{"formula": "ordered RbBa₀.₅Sr₀.₅Cl₃", "sg": "#14", "xc": "r2SCAN+rVV10", "Bader volume averaged over Rb sites [Å³]": 29.3, "Bader volume averaged over Ba sites [Å³]": 27.2, "Bader volume averaged over Sr sites [Å³]": 18.6, "Bader volume averaged over Cl sites [Å³]": 38.9}
{"formula": "yttrium zirconium oxide (Y₄Zr₃O₁₂)", "sg": "#2", "xc": "r2SCAN", "Bader volume averaged over Y sites [Å³]": 12.2, "Bader volume averaged over Zr sites [Å³]": 10.4, "Bader volume averaged over O sites [Å³]": 14.2}
{"formula": "CsO₆TaTe", "sg": "#149", "xc": "r2SCAN", "Bader volume averaged over Cs sites [Å³]": 37.2, "Bader volume averaged over Ta sites [Å³]": 9.3, "Bader volume averaged over Te sites [Å³]": 8.8, "Bader volume averaged over O sites [Å³]": 16.5}
{"formula": "Ca2La2Co", "sg": "P4/mmm", "xc": "r2SCAN", "Bader volume averaged over Ca sites [Å³]": 27.3, "Bader volume averaged over La sites [Å³]": 40.8, "Bader volume averaged over Co sites [Å³]": 35.3}
{"formula": "Sc3Pd2Ag", "sg": "P4/mmm", "xc": "r2SCAN", "Bader volume averaged over Sc sites [Å³]": 11.3, "Bader volume averaged over Pd sites [Å³]": 25.5, "Bader volume averaged over Ag sites [Å³]": 26.3}
{"formula": "Ba3AgSn3", "sg": "C2/m", "xc": "r2SCAN", "Bader volume averaged over Ba sites [Å³]": 31.5, "Bader volume averaged over Ag sites [Å³]": 30.3, "Bader volume averaged over Sn sites [Å³]": 43.5}
{"formula": "intermetallic Hf₄NbIr₃", "sg": "#139", "xc": "r2SCAN", "Bader volume averaged over Hf sites [Å³]": 13.2, "Bader volume averaged over Nb sites [Å³]": 18.3, "Bader volume averaged over Ir sites [Å³]": 23.4}
{"formula": "MnO₁₂P₄", "sg": "#4", "xc": "r2SCAN+U", "Bader volume averaged over Mn sites [Å³]": 6.5, "Bader volume averaged over P sites [Å³]": 2.9, "Bader volume averaged over O sites [Å³]": 16.0}
{"formula": "BaAg3Sb2", "sg": "C2/m", "xc": "r2SCAN+rVV10", "Bader volume averaged over Ba sites [Å³]": 28.3, "Bader volume averaged over Ag sites [Å³]": 20.6, "Bader volume averaged over Sb sites [Å³]": 31.6}
{"formula": "La4RhIn3", "sg": "P4/mmm", "xc": "r2SCAN", "Bader volume averaged over La sites [Å³]": 24.8, "Bader volume averaged over Rh sites [Å³]": 26.5, "Bader volume averaged over In sites [Å³]": 34.7}
{"formula": "ZrTiCSe", "sg": "P63mc", "xc": "r2SCAN", "Bader volume averaged over Zr sites [Å³]": 12.8, "Bader volume averaged over Ti sites [Å³]": 9.3, "Bader volume averaged over C sites [Å³]": 14.8, "Bader volume averaged over Se sites [Å³]": 22.9}
{"formula": "tantalum niobium vanadium selenide (TaNb₂VSe₈)", "sg": "#160", "xc": "r2SCAN+rVV10", "Bader volume averaged over Ta sites [Å³]": 13.9, "Bader volume averaged over Nb sites [Å³]": 13.8, "Bader volume averaged over V sites [Å³]": 10.3, "Bader volume averaged over Se sites [Å³]": 26.5}